Calculated properties

With r²SCAN, we obtain for NiTi2NbN5 (space group C2/m) a mass density of 6.07 g/cm^3, an E_coh of 6.04 eV per atom and a Fermi-level density of states of 0.078 per eV per atom.
Calculations on CsFeMoO5 (space group P212121) with r²SCAN yield a volume per atom of 22.2 Å3/atom.
Calculations on Na3MnO4 (space group Pmn2_1) with r²SCAN+U yield a heat of formation of -1.77 eV per atom.
With r²SCAN+U, we obtain for TiO (space group Pm-3m) a maximum local moment m_max of 0.69 Bohr magnetons, a magnetization of 0.30 T, a Fermi-level spin polarization magnitude of 3 % and an E(lowest non-FM order) − E(FM) of 11 meV per magnetic atom.
Calculations on calcium chloride (CaCl2) (space group Fm-3m) with r²SCAN yield a lightest principal electron mass of 0.83 m0, a maximum directional electron effective mass of 0.83 m0, a CB to CB+1 separation ΔE at the CBM k-point of 1.45 eV, a closest approach in energy of the next band to the lowest conduction band in the vicinity of the CBM of 1.26 eV, an abs(Ec↑ − Ec↓) of 0.00 eV and a lowest hole effective mass in any crystal direction of 1.00 m0.
With r²SCAN, we obtain for Hf2TiN4 (space group Pnma) a computed Eg^dir of 0.23 eV.
Calculations on Ti6N5 (space group C2/m) with r²SCAN yield a magnetic moment of 0.00 μB/atom.
With r²SCAN, we obtain for the (10-2) surface of Na3BO3 (space group P21/c) an ionization energy of 3.83 eV.